HSE06 gives Li in an interstitial position in diamond cubic silicon (No. 227) (q = +1) a lithium–silicon distance for the 4 closest silicon neighbors of 2.43 Å, a force constant k of the Li–Si stretch (4 nearest Si atoms) of 2.7 eV/Å², a distance from Li to each of its 5th through 10th closest Si neighbors of 2.73 Å and a bond-stretching force constant k between Li and its 5th through 10th closest Si atoms of 0.9 eV/Å².